With HSE06, we obtain for an Al atom (bonded to 1 H at 1.60 Å and 3 N at 1.91 to 1.92 Å; 0.7 Å into the Al0.25Ga0.75N from the interface at the metal face (0001) of Al0.25Ga0.75N) in a stack of Si3N4 on the polar faces of Al0.25Ga0.75N (remark: one small model of the interface) an intrinsic-atomic-orbital (IAO) charge of Al (ground state) of 0.92 e. Calculations on an Al atom (bonded to 2 O at 1.80 to 1.87 Å and 2 N at 1.88 to 1.90 Å; 1.9 Å from the defect's centre; 0.8 Å into the Al0.25Ga0.75N from the interface at the Ga face (0001) of Al0.25Ga0.75N) at an N vacancy (charge +1; 1.5 Å into the Al0.25Ga0.75N from the interface at the Ga face (0001) of Al0.25Ga0.75N) in a stack of Al0.25Ga0.75N(0001)–Al2O3 interface structure with HSE06 (remark: one small model of the interface; the glass has partly ordered; includes a wider rearrangement of the stack; atoms move off their sites) yield an intrinsic-atomic-orbital (IAO) charge of Al (ground state) of 1.20 e. With HSE06 on HSE06+D3(BJ) geometries, we obtain for an Al atom (bonded to 6 O at 1.84 to 2.04 Å; 6.1 Å into the amorphous Al2O3 from the interface) in a stack of amorphous Al2O3 on monolayer WSe2 (remark: one small model of the interface) an intrinsic-atomic-orbital (IAO) charge of Al (ground state) of 1.27 e. With HSE06, we obtain for an Al atom (bonded to 4 O at 1.77 to 1.81 Å; 5.6 Å into the amorphous Al2O3 from the interface) in a stack of amorphous Al2O3 on ZnO(11-20) (remark: one small model of the interface) an intrinsic-atomic-orbital (IAO) charge of Al (ground state) of 1.35 e. Calculations on an Al atom (bonded to 6 O at 1.91 to 2.01 Å; 1.0 Å into the amorphous Al2O3 from the interface) in a stack of orthorhombic HfO2(100) on amorphous Al2O3 with HSE06 (remark: one small model of the interface) yield an intrinsic-atomic-orbital (IAO) charge of Al (ground state) of 1.24 e.